Computed values

1. HI* on the Si-terminated RhSi(011) surface (MnP structure type, axes b < a < c): rev-vdW-DF2 (remark: some starts fell apart, so it may be short-lived) minimum adsorbate–surface I–Rh distance 2.92 Å, internal I-H bond length of the adsorbate 1.67 Å